DFT results

Formula, Space group, measured, Method, Result
orthorhombic VNiPt₂, "Pmmn, no. 59", -, r²SCAN, ρ 15.50 g cm⁻³; cohesive energy per atom 5.67 eV per atom; Fermi-level density of states 0.627 per eV per atom
monoclinic ScC (scandium monocarbide), "C2/c, no. 15", ScC (hexagonal): density 3.577 g/cm³ (X-ray), PBEsol, ρ 3.81 g cm⁻³; Fermi-level density of states 0.35 per eV per atom
tetragonal CsCdSb, "P4/nmm, no. 129", -, r2SCAN+rVV10, ρ 5.67 g cm⁻³; decomposition energy ΔE_d (compound minus competing phases) -83 meV per atom; cohesive energy per atom 2.17 eV per atom; Fermi-level density of states 0.09 per eV per atom
cubic WFeGe, "F4̄3m, no. 216", -, rev-vdW-DF2, ρ 11.79 g cm⁻³; decomposition energy ΔE_d (compound minus competing phases) -35 meV per atom
cubic Ba₃GeO, "Pm3̄m, no. 221", -, r2SCAN+rVV10, ρ 5.44 g cm⁻³; decomposition energy ΔE_d (compound minus competing phases) 35 meV per atom; cohesive energy per atom 4.23 eV per atom; Fermi-level density of states 0.02 per eV per atom
GdAlWO6, Pna21, -, r²SCAN, ρ 7.64 g cm⁻³; decomposition energy ΔE_d (compound minus competing phases) -14 meV per atom; cohesive energy per atom 6.71 eV per atom
orthorhombic Y₂InN₃, "Immm, no. 71", -, r²SCAN, ρ 6.61 g cm⁻³; decomposition energy ΔE_d (compound minus competing phases) 72 meV per atom; cohesive energy per atom 5.44 eV per atom
V6O7, R-3, -, r²SCAN, ρ 5.32 g cm⁻³; decomposition energy ΔE_d (compound minus competing phases) 7 meV per atom; cohesive energy per atom 6.11 eV per atom
rhombohedral TiTaC₂, "R3̄m, no. 166", -, r²SCAN, ρ 9.86 g cm⁻³; decomposition energy ΔE_d (compound minus competing phases) 10 meV per atom; cohesive energy per atom 7.86 eV per atom; Fermi-level density of states 0.28 per eV per atom
trigonal Ba₈PtHf₇O₂₄, "P3̄m1, no. 164", -, r2SCAN+rVV10, ρ 8.28 g cm⁻³; cohesive energy per atom 6.94 eV per atom
monoclinic MgTi₂Ta₂N₆, "C2, no. 5", -, r²SCAN, ρ 7.95 g cm⁻³; decomposition energy ΔE_d (compound minus competing phases) 99 meV per atom; cohesive energy per atom 6.50 eV per atom; Fermi-level density of states 0.29 per eV per atom
tetragonal Li₂GaAlSi₂, "P4̄m2, no. 115", -, r²SCAN, ρ 2.71 g cm⁻³; decomposition energy ΔE_d (compound minus competing phases) 11 meV per atom; cohesive energy per atom 3.40 eV per atom